Calculated properties

Task: estimate the HSE06+D3(BJ) result for antimony substituting for sulfur (site 2 of 4) in HfZr3S4Se4 (space group P1, #1) (1 in 8).
Answer: computed E_LUMO − E_HOMO 0.000 eV

Task: estimate the r2SCAN+D3(BJ)-ATM result for TiMoAl2 (space group Imm2, #44).
Answer: E_form -0.30 eV per atom

Q: What does DFT (PBEsol) give for the BaRh2B2(101) surface (space group I4/mmm, #139) (3.7 Å film)?
A: The E_vac − E_F is 4.18 eV.

Task: estimate the DFT (LDA) result for the (100) surface of ZrTaSi (space group P4/nmm) (9.5 Å film) (remark: doubtful: it includes the strain energy of another functional's geometry).
Answer: E_surf 2.74 J/m^2

Q: What does DFT (PBEsol) give for substitutional silicon in molybdenum (Mo) (1 in 32)?
A: The D(E) averaged from about 0.4 eV below to about 0.4 eV above E_F is 0.635 states/eV per atom.

Task: estimate the hybrid DFT (HSE06) result for the (010) surface of AuSnSbTe3 (space group P21/m) (8.6 Å film) (remark: doubtful: it includes the strain energy of another functional's geometry).
Answer: E_surf 0.13 J/m^2

Q: What does rMS-RPBEl give for lead substituting for indium (next to 2 Ir) in SrIrIn4 (space group Pmma, #51) (1 in 16) (remark: doubtful: it includes the strain energy of another functional's geometry)?
A: The energy of substitution is 0.76 eV.

Task: estimate the DFT (PBEsol) result for nickel substituting for aluminum (site 2 of 3) in aluminium tetraoxycarbide (Al4CO4) (space group Cmc21, #36) (1 in 24) (remark: doubtful).
Answer: computed largest spacing between adjacent energy levels near the Fermi level 1.907 eV

Q: What does hybrid DFT (HSE06) give for Zr2ZnIn (space group I4/mmm)?
A: The computed energy band gap is 0.00 eV.

Task: estimate the DFT (r2SCAN) result for manganese substituting for copper in 2H delafossite YCuO2 (1 in 8).
Answer: energy of substitution -0.42 eV

Q: What does rVV10 give for phosphorus substituting for selenium (site 6 of 7) in Hf3Zr2Se7Te3 (space group P3m1, #156) (1 in 21)?
A: The energy of substitution is 1.23 eV.

Task: estimate the DFT (r2SCAN) result for a (110)-oriented film of Li2CdSb (about 7 Å thick).
Answer: computed energy band gap 0.00 eV

Task: estimate the DFT (PBEsol) result for the Sr8Ca(001) surface (space group I4/mmm, #139) (8.8 Å film).
Answer: D(E) averaged from about 0.2 eV below to about 0.2 eV above E_F 1.185 states/eV per atom

Q: What does DFT (PBEsol) give for the ZrTa2WC4(100) surface (space group I-4m2, #119) (4.5 Å film)?
A: The E_surf is 1.70 J/m^2.

Q: What does DFT (PBEsol) give for the FePd3(11-20) surface (space group R-3m, #166) (5.4 Å film)?
A: The net magnetic moment μ is 0.99 Bohr magnetons per atom.

Q: What does DFT (r2SCAN) give for a neutral missing zinc atom (site 3 of 4) in ordered Mg0.125Zn0.875O (space group C2, #5) (32-atom cell)?
A: The mean outward NN displacement Δr around the defect is 0.196 angstrom and the maximum atomic displacement in the host lattice is 0.220 angstrom.

Task: estimate the HSE03 result for Pb2CdSn2S5 (space group R-3m).
Answer: computed direct gap E_g,dir 0.552 eV

Q: What does hybrid DFT (HSE06) give for fluorine substituting for oxygen in FrCuO (space group Cmcm, #63) (12.5% F) (remark: doubtful)?
A: The total magnetic moment per cell is 0.015 μ_B and the largest on-site spin moment is 0.001 μ_B.

Q: What does DFT (r2SCAN) give for the K3Cl2I(11-20) surface (space group P-3m1, #164) (11.4 Å film)?
A: The conduction band minimum below the vacuum level is 1.18 eV.

Task: estimate the r2SCAN-L result for zirconium substituting for tantalum in Ta3Ru (space group Pm-3n, #223) (1 in 24) (remark: doubtful: it includes the strain energy of another functional's geometry).
Answer: energy of substitution 0.40 eV

Measurements on undoped WS2 (2H, P63/mmc) find a band gap of 1.3 eV (bulk).
Task: estimate the HSE06+D3(BJ) result for iridium substituting for tungsten in tungstenite (tungsten(IV) sulfide) (space group P63/mmc, #194) (1 in 8).
Answer: computed largest spacing between adjacent energy levels near the Fermi level 0.415 eV and computed E_LUMO − E_HOMO 0.000 eV

Task: estimate the DFT (r2SCAN) result for SrVP2O8 (space group C2/m, #12).
Answer: computed largest spacing between adjacent energy levels near the Fermi level 0.774 eV and computed E_LUMO − E_HOMO 0.691 eV

Q: What does DFT (LDA) give for the (111) surface of Rh3Ga (space group Pm-3m) (10.9 Å film)?
A: The E_vac − E_F is 5.23 eV.

Q: What does DFT (PBEsol) give for the scheelite-type SrZnF4(001) surface (5.8 Å film)?
A: The conduction band minimum below the vacuum level is 2.88 eV.

Q: What does TASK give for the neutral chlorine self-interstitial in K2NaSbCl6 (space group R3, #146) (30-atom cell)?
A: The total magnetic moment per cell is 1 μ_B and the largest on-site spin moment is 0.257 μ_B.

Task: estimate the DFT (r2SCAN) result for a (11-20) film of RbMgCrBr6 (about 10 Å thick).
Answer: net magnetic moment μ 0.33 Bohr magnetons per atom

Task: estimate the SOGGA11-X result for Ga2SeS (space group Cm).
Answer: computed largest spacing between adjacent energy levels near the Fermi level 3.931 eV and computed E_LUMO − E_HOMO 3.931 eV

Task: estimate the DFT (r2SCAN) result for a neutral missing nitrogen atom in AcZn2VN4 (space group I-42m, #121) (32-atom cell).
Answer: computed largest spacing between adjacent energy levels near the Fermi level 0.956 eV and computed E_LUMO − E_HOMO 0.037 eV

Q: What does hybrid DFT (HSE06) give for the tetragonal caesium pertechnetate(001) surface (7.0 Å film)?
A: The computed energy band gap is 5.37 eV.

Q: What does hybrid DFT (HSE06) give for ordered Ta0.25Nb0.75Ru3 (space group Im-3m, #229)?
A: The D(E) averaged from about 0.4 eV below to about 0.4 eV above E_F is 0.846 states/eV per atom, the isotropic shear modulus μ (Hill approximation) is 146.4 GPa, the VRH-averaged elastic modulus E is 378.9 GPa, the ω_max(Γ) of the simulation cell is 211.8 cm^-1, the mixing energy relative to NbRu3 and TaRu3 in the Pm-3m structure is -0.513 meV atom⁻¹ and the Voigt-Reuss-Hill Poisson ratio ν_VRH is 0.294.

Task: estimate the HSE06+D3(BJ) result for a neutral missing selenium atom (site 1 of 3) in HfTiSe3Te (space group Pm, #6) (24-atom cell).
Answer: D(E) averaged from about 0.4 eV below to about 0.4 eV above E_F 0.344 states/eV per atom

Q: What does evGW0@r2SCAN give for Al2B4N5P (space group R3, #146)?
A: The computed direct gap E_g,dir is 3.005 eV.